r2SCAN+rVV10 gives ScGaS₃ in #159 a net moment of 0.00 μB per atom.
r2SCAN+rVV10 gives PuO2(SO4) in C2/m a theoretical band gap of 1.71 eV.
r2SCAN meta-GGA predicts that W₂Ge in #123 (remark: with spin-orbit coupling) has an energy above competing phases of 97 meV/atom.
r2SCAN meta-GGA gives LaErO₃ in #62 a hole self-trapping energy of 0.46 eV and a depth of the self-trapped hole's level of 1.42 eV.
r2SCAN meta-GGA predicts that a (111)-oriented SrTi₂O₅ surface in #55 has an ionization potential of 5.72 eV.
DFT (PBEsol) gives Zr14O3N13 in Pm a shear modulus of 130 GPa and a Young's modulus of 326 GPa.
r2SCAN+rVV10 predicts that Sr3C14O3 in P-1 has an energy of formation of -0.83 eV per atom.
r2SCAN meta-GGA predicts that SrCe₂O₂ in #139 (remark: the magnetic order is undecided) has a largest atomic moment of 0.98 μB.
r2SCAN+rVV10 gives KTi₇C₂₆S₁₄ in #143 a volume of 16.1 Å³ per atom.
r2SCAN meta-GGA gives Sc₃Hf₂B₄N₃ in #186 a density of 7.49 g/cm³, an energy above competing phases of 49 meV/atom, a cohesive energy of 6.90 eV/atom and a states at Fermi level of 0.14 per eV per atom.
r2SCAN meta-GGA predicts that Sr4ON2 in I4/mmm has a largest atomic moment of 0.45 μB, a magnetisation of 0.11 T, a size of the spin polarisation at Fermi level of 62 % and a lead of parallel spins over the best other order of 39.9 meV per magnetic atom.
r2SCAN meta-GGA predicts that La₄AlN₃ in #129 has a shear modulus of 43 GPa and a Young's modulus of 108 GPa.